[r2SCAN+rVV10] polar orthorhombic (Pca21) HfO2 with Sc on 6.25% of the cation sites and Ta on 6.25% of the cation sites, stress-free, one quasi-random Hf28Sc2Ta2O64 cell: mean Born effective charge on Sc atoms = 4.02 e, mean Born effective charge on Hf atoms = 5.22 e, mean Born effective charge on Ta atoms = 6.18 e, mean Born effective charge on O atoms = -2.60 e
[PBEsol ΔSCF on r2SCAN+rVV10 geometries] bare Si(100) p(2×2) surface with tilted dimers, Ta atom (in C8H24N4Ta; bonded to 4 N, and to Si of the surface) of reacted Ta(NMe2)5 (split into C6H18N3Ta (on Si) and 2 × C2H6N (on Si)), 0.85 nm⁻² coverage (remark: not checked against measurements; other products may be lower; less sure, as electrons probably drifted into a level that the hole pulls down; less sure for a transition metal in a compound): core-level Ta 4f7/2 binding-energy shift (relative to Ta bonded to 5 N in gaseous Ta(NMe2)5) = 0.77 eV
[RPBE] fcc platinum, Fe at a substitutional site (FePt): local moment of the impurity atom = 3.3 Bohr magnetons, ΔM_tot (defective minus pristine cell) = 7.3 Bohr magnetons
[LAK on r2SCAN geometries] amorphous phase of In-Ga-Zn-O with 1:1:4 cation stoichiometry, O atom (neighbours Ga at 1.83 Å (which has 3 O), Zn at 1.94 Å (4 O), Zn at 1.99 Å (4 O), In at 2.53 Å (5 O); 2.96 Å from the defect) at an O vacancy (charge +1; the missing O was bonded to 1 Ga and 2 Zn; nearest metals Ga at 1.7 Å, Zn at 1.9 Å, Zn at 2.8 Å, Ga at 3.3 Å and Zn at 3.4 Å) (remark: not checked against measurements; a learned potential made the glass; this form is never the stable one in HSE06): isotropic ¹⁷O hyperfine constant a_iso = -29.5 MHz, principal value of A(¹⁷O) with the smallest magnitude = -18.0 MHz, oxygen-17 principal hyperfine parameter A of intermediate magnitude = -18.0 MHz, oxygen-17 principal hyperfine parameter A of largest magnitude = -52.6 MHz
[dielectric-dependent range-separated hybrid r2SCAN] W-S vacancy pair on neighboring sites in free-standing single-layer 2H-WS2 (remark: such values missed their lab check): (0/+) defect level above the top of the valence band = 0.23 eV, (0/+) defect level below the bottom of the conduction band = 2.70 eV, position of the +1/0 defect transition level relative to E_vac = -6.20 eV, (-/0) defect level above the top of the valence band = 1.70 eV, (-/0) defect level below the bottom of the conduction band = 1.22 eV, position of the 0/-1 defect transition level relative to E_vac = -4.73 eV
[r2SCAN+rVV10] clean W(110) surface, reaction HfCp(OMe)3 → C8H13HfO3* + H* (by C-H scission; HfCp(OMe)3 = (cyclopentadienyl)trimethoxohafnium) at a full inhibitor layer of aniline (bound by aniline → C6H6N* + ½ H2; 2.0 per nm²), in-plane cell area 1.48 nm²: interatomic distance between the reacting carbon and hydrogen atoms at the transition state = 1.41 angstrom, interatomic distance between the reacting hydrogen and tungsten atoms at the transition state = 1.88 angstrom, interatomic distance between the reacting carbon and tungsten atoms at the transition state = 2.34 angstrom
[PBE0-D3(BJ)//ωB97X-D3(BJ)] the gas-phase dissociative ionization e⁻ + NMe2Pr → CH2NMe2 + C2H5⁺ + 2 e⁻, parent molecule: N,N-dimethylpropylamine: thermochemical threshold Eth(0 K) = 11.36 eV
[HSE06 on r2SCAN+rVV10 geometries] polar orthorhombic (Pca21) HfO2 with Y on 3.12% of the cation sites, Sc on 3.12% of the cation sites and compensating vacancies on 1.56% of the O sites, stress-free, one quasi-random Hf30YScO63 cell, uniform polarization reversal with the polar and spacer layers swapping roles (remark: another path to the same state is lower): calculated bandgap energy (at the transition state) = 5.35 eV
[scalar-relativistic Hartree-Fock] isolated Ti⁰–Ge⁰ atom pair, lowest-energy state found, zero impact parameter, as a function of c.m. collision energy (remark: not checked against measurements): minimum interatomic separation R_min in a collision at 1 eV = 2.076 angstrom, minimum interatomic separation R_min in a collision at 3 eV = 1.922 angstrom, minimum interatomic separation R_min in a collision at 10 eV = 1.600 angstrom, minimum interatomic separation R_min in a collision at 30 eV = 1.309 angstrom, minimum interatomic separation R_min in a collision at 100 eV = 1.018 angstrom, minimum interatomic separation R_min in a collision at 300 eV = 0.761 angstrom
[r2SCAN meta-GGA] monoclinic hafnia (P2_1/c, #14), Sn at the Hf position paired with Si at the Hf position (SnHf–SiHf), charge +1, C1 symmetry, local vibrational mode: the 2nd highest of 3 (remark: its lab check passed, but had no case like this): Δω_harm (²⁸Si→³⁰Si at defect Si) = -7.8 cm^-1, change in harmonic vibrational frequency on ¹⁸O labelling of one ¹⁶O lying 1.66 Å from the Si of the defect = -18.5 cm^-1
[HSE06 hybrid DFT] polar orthorhombic ZrO2 (space group 29) with cation-site Sm at 18.8% and compensating O vacancies on 4.69% of the O sublattice, σ = 0, single SQS configuration, Zr26Sm6O61 (remark: not checked against measurements; the polar phase is strongly distorted): a-axis lattice parameter = 5.276 angstrom, unit-cell parameter b = 5.155 angstrom, lattice constant c = 5.184 angstrom
[DFT (PBEsol)] rutile phase of TiO2, monodomain P1 film, (101) orientation, epitaxially clamped to MoO2, axes of the rutile aristotype, constant-strain response at 0 K (remark: the same calculation in r2SCAN+rVV10 missed its lab check; r2SCAN+rVV10 missed a lab check of how strain shifts anatase's soft mode; undoped rutile TiO2 comes out much too soft): out-of-plane induced polarization at 1 MV/cm (softer sense) = 12.25 μC/cm², volumetric energy storage density (ESD) at 1 MV/cm across the film thickness in the softer bias polarity = 6.19 J/cm³
[RPBE//rev-vdW-DF2] the reaction HCHO(g) → 1/2 CO2(g) + 1/2 CH4(g) (remark: not checked against measurements): electronic reaction energy ΔEr = -1.36 eV, Gibbs free energy change at 200 °C for gaseous reactants and products each at 1 bar = -1.22 eV, Gibbs free energy change at 300 °C for gaseous reactants and products each at 1 bar = -1.21 eV, Gibbs free energy change at 400 °C for gaseous reactants and products each at 1 bar = -1.19 eV
[rev-vdW-DF2] SiBr adsorbed on Si-terminated tetragonal MoSi2(112) (remark: the surface itself rearranges): q_Bader(ads) = -0.16 e, work-function difference between the surface with and without the adsorbate, one adsorbate per 1.24 nm² = 0.17 eV, highest-frequency harmonic mode of the adsorbate = 433 cm^-1
[rev-vdW-DF2] hydroxylated α-Al2O3(0001), with 15.3 bridging OH per nm², ordered monolayer of the aminosilane C8H21NSi (O-H* + R-SiMe2(NMe2) → O-SiMe2R* + HNMe2, R = butyl), 3.41 molecules per nm², 2 per cell (remark: this kind of calculation missed its lab check): d_SAM (top uncoated-surface atom to top adsorbate atom, excl. H) = 6.4 angstrom
[rev-vdW-DF2] Ir(CH3NC(CH3)NCH2)(CO)2 on Ir(111) (remark: this method missed its lab check): E_f [Ir(s)/CH4(g)/NH3(g)/H2O(g)/H2(g) references] = 5.85 eV
[HSE06 on r2SCAN geometries] InGaZnO4 (amorphous, quench rate = 270 K/ps), O atom (bonded to 1 In, 1 Ga and 1 Zn; to 2 In, 1 Ga and 1 Zn without the defect; 2.23 Å from the defect) at an O vacancy holding one H (charge -1; as H on metal; the missing O was bonded to 1 In and 2 Ga; nearest metals Ga at 1.7 Å, Ga at 1.8 Å, In at 2.5 Å, Ga at 3.4 Å and Zn at 3.4 Å) (remark: such values missed their lab check; a learned potential made the glass; metals trap two of the electrons, and in HSE06 such forms are almost never as stable as charge +1; includes a lasting rearrangement of the glass): NQCC C_Q for ¹⁷O = 5.90 MHz
[HISS] α-germanium, C–vacancy pair (VGe–CGe), spin state with total moment 2 μB for defect charge -2 and 1 μB for defect charge -3 (remark: the spin is unsure): mass-weighted atomic displacement between the relaxed -2 and -3 charge states = 2.76 amu^½ Å, maximum displacement of any atom between the q = -2 and q = -3 geometries = 0.18 angstrom
[r2SCAN with half a core hole] amorphous In-Ga-Zn oxide (In:Ga:Zn = 2:1:2), O atom (neighbours In at 2.05 Å (which has 5 O), In at 2.08 Å (5 O), In at 2.15 Å (6 O)), defect-free, quenched sample 3, 1 eV broadening, energy scale calibrated to ZnO's measured peak (remark: such values missed their lab check; a learned potential made the glass): oxygen K-edge XAS onset (0.25 Mb cross-section threshold) = 530.86 eV, O K-edge XAS centroid (528–548 eV) = 538.16 eV, O K-edge XAS peak position (1st of 3 peaks) = 533.1 eV, position of the 2nd of 3 oxygen K-edge absorption peaks = 537.3 eV, O K-edge absorption peak energy (3rd of 3 peaks) = 541.1 eV
[r2SCAN+rVV10] non-crystalline SiOₓ of composition x = 1.5 (Si44O66 cell), reaction Si-O + H2O → Si-OH + H-O of one molecule with one Si-O bond, after reaction at a typical 1.63 Å bond between the Si under attack (4 O neighbors) and the leaving O (2 Si neighbors, bond angle 156°) (remark: the glass is a bond-switching model): net atomic charge on the attacked Si (Bader) = 3.26 e, Bader charge on the leaving O atom = -1.46 e, q_Bader(O of the molecule) = -1.46 e, net atomic charge of the transferred H from Bader analysis = 0.66 e
[r2SCAN-D4//ωB97X-D3(BJ)] gas-phase dissociative electron attachment e⁻ + CH3CF=CH2 → CH3CFCH⁻ (as loosely held pieces) + H, parent molecule: 2-fluoropropene (remark: not checked against measurements): thermochemical threshold Eth(0 K) = 2.94 eV
[DFT (PBEsol)] P located at the Σ7 (321)[-111] symmetrical tilt grain boundary in body-centred cubic Mo, solute coverage of one atom per 0.93 nm² (remark: only its sign in r2SCAN was checked against measurements): Rice-Wang strengthening energy per solute atom (positive = strengthening, negative = embrittling), solute in its most stable site on either fracture surface = -0.95 eV
[ωB97M-V/SMD//B3LYP-D4 with 12 explicit outer waters plus a DLPNO-CCSD(T) correction found without them] protolytic equilibrium [Zr(C2O4)(OH)2(H2O)3] ⇌ H⁺ + [Zr(C2O4)(OH)3(H2O)]⁻ + H2O in aqueous medium, ligand, in any protonation state: oxalate (remark: the same calculation in ωB97M-V/SMD missed its lab check; the method's mean absolute error on like measurements is 1.9 log units): acidity constant pK_a at 25 °C = 6.5
[DFT-LDA] polar orthorhombic ZrO2 (space group 29) with cation-site Cr at 12.5% and compensating O vacancies on 3.12% of the O sublattice, 0 GPa, one Zr28Cr4O62 quasirandom supercell, spatially uniform +P to −P switching, tetragonal pathway (remark: not checked against measurements; the tetragonal structure is distorted): ferroelectric switching barrier = 84.7 meV per formula unit, energy of the switched state relative to the initial state, with the dopant sites unchanged = 44.3 meV per formula unit, Ps = ΔP/2 along the c axis = 41.6 μC/cm²